## Cs$_2$CdF$_4$ [I4/mmm]
DFT-PBE results
volume: 22 Å³ per atom

## LaSO(110) slab [Cmce], 10.7 Å slab
HSE06+D3(BJ) results
electron affinity: 1.4 eV

## Sc3AlN4 [R-3m], (11-20) surface, 6.2 Å film
DFT-HSE06 results
calculated smallest direct gap: 2.501 eV

## antifluorite Li$_2$S(111) slab, 13.1 Å slab
HSE06@PBE results
calculated smallest direct gap: 4.399 eV